compound	symmetry	system	theory	work function [eV]
CrNiAs2	Pnnm	(010) surface, ending in 2 As over Cr2Ni2, 2 As, 2 As and Ni	DFT-r2SCAN	4.94